Calculated properties

self-consistent phonons (a learned potential corrected by r²SCAN, on DFT's structure as the potential relaxed it when warm) run on orthorhombic Cu₂BaTe₂ [Pnma, orthorhombic], temperature: 600 finished: lowest static frequency in the superlattice at 600 K by SCPH in a potential corrected to r2SCAN = 21 cm⁻¹, static frequency of the softest mode that doubles the cell at 600 K by SCPH in a potential corrected to r2SCAN = 21 cm⁻¹, static frequency of the lowest optical mode at Γ at 600 K by SCPH in a potential corrected to r2SCAN = 31 cm⁻¹, anharmonicity σ at 600 K by SCPH in a potential corrected to r2SCAN = 0.49, volume at 600 K by SCPH in a potential corrected to r2SCAN = 26.86 Å³ per atom, vibrational free energy at 600 K by SCPH in a potential corrected to r2SCAN = -235.9 meV per atom